Calculations on SrIrAl2 (R3m) with r²SCAN yield a computed band-gap energy (incl. SOC) of 0.00 eV.
Calculations on GaOBr (Pca2_1) with r2SCAN+rVV10 yield a volume of 21 Å^3/atom.
Calculations on Tl3OCl (P6_3/mmc) with r2SCAN with spin–orbit coupling yield a VB spin splitting of 0.00 meV, a k-linear spin-splitting coefficient of the valence band of 0.00 eV Å, a conduction-band spin splitting of 0.00 meV and a conduction-band spin-splitting coefficient α of 0.00 eV Å.
Calculations on La3AlSn2 (Pnma) with r²SCAN yield a maximum integrated spin magnetization within an atomic sphere of 0.17 μ_B, an average spin splitting within 1 eV below the valence band maximum of 0.017 eV, an average spin splitting in the lowest 1 eV of unoccupied states of 0.022 eV, a maximum current spin polarization of 22 % and an energy by which the best altermagnetic configuration is favored over the best non-altermagnetic one of 1.8 meV per magnetic atom.
With r²SCAN, we obtain for Y8Ru3Au2 (Cmmm) an E_f of -0.5 eV per atom.
With r2SCAN shifted to the HSE06 gap, we obtain for BaIrV2O8 (P-3) a static refractive index n(0) of 2.41, a clamped-ion dielectric permittivity ε(∞) of 5.81, an index of refraction at 589 nm of 2.35, a Δn(λ → ∞) of 0.218, a double refraction for 589 nm light of 0.211 and an energy at which direct absorption first reaches 1 per micrometre of 1.27 eV.
Calculations on La2B4O9 (P-1) with r²SCAN yield a 44 component of the elastic stiffness tensor in Voigt notation of 78.2 GPa, a 55 component of the elastic stiffness tensor in Voigt notation of 72.9 GPa, a 66 component of the elastic stiffness tensor in Voigt notation of 77.8 GPa, a 14 component of the elastic stiffness tensor in Voigt notation of -22.4 GPa, a 15 component of the elastic stiffness tensor in Voigt notation of -21.4 GPa and a 16 component of the elastic stiffness tensor in Voigt notation of 5.3 GPa.
Calculations on Ag2PbHgBr6 (R3) with r2SCAN+rVV10 yield a Vzz at the Pb nucleus of 4.42 ×10²¹ V/m² and a ηQ(Pb) of 0.00.
With r²SCAN, we obtain for Nb3IrPt2 (P4/mmm) a reflectivity (450 nm) of 56 %, a reflectivity (550 nm) of 60 %, a reflectivity (633 nm) of 61 % and a reflectivity (650 nm) of 61 %.
With r²SCAN, we obtain for CsPaTeO6 (Imma) a Vzz at the Te nucleus of 12.0 ×10²¹ V/m² and a ηQ(Te) of 0.13.
With r²SCAN, we obtain for Pt2TiAl (Pmmm) an E_f of -1.0 eV per atom.
Calculations on Y5Sb3F (P63/mcm) with r²SCAN yield a volume of 24 Å^3/atom.
With r²SCAN, we obtain for CoNi3P2 (Ibam) an average QTAIM atomic volume of Co of 9.2 Å³, an average QTAIM atomic volume of Ni of 10.2 Å³ and an average QTAIM atomic volume of P of 13.2 Å³.
Calculations on MgFe3C (R-3m) with r²SCAN yield a net magnetization of 0.0 Bohr magnetons per atom.
Calculations on CoRh2Pt3 (P2_1/m) with r²SCAN yield a Vzz at the Co nucleus of 4.09 ×10²¹ V/m², a ηQ(Co) of 0.80, an unsigned quadrupole coupling constant (QCC) of Co of 41.5 MHz and a maximum cobalt nuclear quadrupole resonance (NQR) frequency of 8.29 MHz.
With r2SCAN+U, we obtain for Co3Mn2Cr3O16 (Cm) an E_f of -1.5 eV per atom.